Simulation summary

compound  case  functional  shortest Br–Ru separation, defect charge +1 [Å]  Δr(Br) from the lattice site, q = +1 [Å]  shortest Br–Ru separation, defect charge 0 [Å]  Δr(Br) from the lattice site, q = 0 [Å]
FeSi-type ruthenium monosilicide  substitutional Br on the Si site (Br$_{\mathrm{Si}}$)  DD-RSH-CAM  2.37  0.09  2.37  0.13